DFT results

* hexagonal LaRh3PtB (P6/mmm), face: (1 0 0): DFT (r2SCAN) (100) surface energy (lowest-energy termination) 1.42 J/m2